Simulation summary

The (110) face of L10 CuNi (15.7 Å thick film) was studied in GGA-PBE (remark: doubtful), where its density of states within about 0.2 eV of the Fermi level equals 1.258 states/eV per atom.
Within PBE+D3(BJ), a nanosheet of TaWS4 in Cm (number of layers: 2) is found to have a density of states within about 0.2 eV of the Fermi level of 0.411 states/eV per atom.
Fe2SeTe in P-6m2 was studied in DFT-LDA, where its density of states within about 0.2 eV of the Fermi level equals 1.062 states/eV per atom, its spin polarisation near the Fermi level equals -53.33 % and its largest spin moment on one atom equals 2.492 μB.
Within PBE+D3(BJ), a nanosheet of HfPtS2Te2 in Pm (number of layers: 2) is found to have a density of states within about 0.2 eV of the Fermi level of 0.247 states/eV per atom.
The (001) face of Ni3Al4 in C2/m (9.1 Å thick film) was studied in BLYP, where its density of states within about 0.2 eV of the Fermi level equals 0.537 states/eV per atom.
The (001) face of Fe4Co in I4/mmm (14.1 Å thick film) was studied in r2SCAN+rVV10, where its density of states within about 0.2 eV of the Fermi level equals 0.692 states/eV per atom, its spin polarisation near the Fermi level equals -63.67 % and its largest spin moment on one atom equals 3.095 μB.
Within r²SCAN, the (001) face of MoPt2-type VNi2 (11.3 Å thick film) is found to have a density of states within about 0.2 eV of the Fermi level of 1.168 states/eV per atom.
TiOCl in Pmmn was studied in DFT-LDA, where its density of states within about 0.2 eV of the Fermi level equals 0.492 states/eV per atom.
A nanosheet of Fe2SSe in P4mm (1-layer-thick film) was studied in GGA-PBE (remark: doubtful), where its density of states within about 0.2 eV of the Fermi level equals 0.618 states/eV per atom.
Within GGA-PBE, the (11-20) surface of NiCuIn in P3m1 (8.4 Å film) is found to have a density of states within about 0.2 eV of the Fermi level of 0.534 states/eV per atom.
Within GGA-PBE, VCoAg in Imm2 (remark: doubtful) is found to have a density of states within about 0.2 eV of the Fermi level of 1.021 states/eV per atom, a mean Fermi velocity of 1.787 10⁵ m/s, a shear modulus (Hill average) of 37.41 GPa, a Young's modulus (Hill average) of 103.6 GPa, a Poisson's ratio (Hill average) of 0.384 and a longitudinal speed of sound in a polycrystal of 4.798 km/s.
Within GGA-PBEsol, the (010) face of CGeSi4 in Imm2 (7.2 Å thick film) is found to have a density of states within about 0.2 eV of the Fermi level of 0.236 states/eV per atom.